stannite Ag2CdSnS4, (103)-oriented surface, top layer Ag, then S, from the bulk band edges | HSE06 | EA: 4.86 eV
Cu2MgSnTe4 (I-42m, tetragonal), (110)-oriented surface, top layer Cu2Te2, then MgSnTe2, from the bulk band edges | r²SCAN+rVV10 | EA: 4.97 eV
half-Heusler GdPtSb, (110)-oriented surface, top layer GdPtSb, then GdPtSb, from the bulk band edges | r²SCAN | EA: 3.30 eV
TiSn3O8 (Immm, orthorhombic), (001)-oriented surface, top layer 2 O, then TiSn3O4, from the bulk band edges | HSE06 | EA: 4.82 eV